Calculated properties

| crystal | symmetry | theory | density of states within about 0.2 eV of the Fermi energy [states/eV per atom] |
|---|---|---|---|
| nickel digermanide (NiGe2) | C2/m, no. 12 | vdW-DF-cx | 0.333 |